At the PET-OMat-S (machine-learned potential) level, tetragonal WAu6Sn [P4/mmm] shows a heat of formation of 0.28 eV/atom. At the r2SCAN level, tetragonal Co2TiSi2 [I4/mmm] shows an e-ph resistivity at 300 K (I ∥ ab) of 23.99 micro-ohm cm, a c-axis resistivity due to electron-phonon scattering at 300 K of 10.05 micro-ohm cm, a λ of 0.261 and an electron mean free path at 300 K of 7.335 nm.